Simulation summary

According to r2SCAN meta-GGA, substitutional Cu on the Al sublattice at the Σ9 (221)/[1$\bar{1}$0] STGB in CsCl-type RuAl (substituting for Al 2.6 Å from the boundary plane, one solute atom per 0.80 nm²) (remark: not checked against measurements) has an E$_{seg}$ vs. substitutional solute in bulk RuAl (E$_{seg}$ < 0: segregation favored) of -0.13 eV.